Calculated properties

When Ti2Ru2Si (#11) is calculated with r²SCAN, the net magnetic moment is 0.00 μB per atom.